First-principles data

We ran r2SCAN on Pd in solid solution in AlRh in #221 (chemical potentials bounded by the elemental phases or spontaneous vacancy formation, competing compounds not considered) (remark: this method missed its lab check; this route is in doubt) and found that its Rh-rich equilibrium activation enthalpy of diffusion via V_Rh, with its most stable site as the zero of energy is 5.94 eV and its activation energy for Rh-vacancy-mediated diffusion at equilibrium under Al-rich conditions, referenced to the most stable site is 3.40 eV.